formula & system & theory & remark & reaction energy for separately adsorbed reactants and products [eV] \\
\hline
reaction MoO(acac)2* → Mo(acac)2* + O* on Mo(111) & acac: acetylacetonate & r²SCAN+rVV10//rev-vdW-DF2 & this method puts whole depositions too far uphill & 0.03 \\
elementary step Hf(N(CH3)2)3(NH)* → Hf(N(CH3)2)3* + NH* on the Hf/N-terminated HfN(100) surface & - & optB88-vdW//rev-vdW-DF2 & this method puts whole depositions too far uphill & 1.84 \\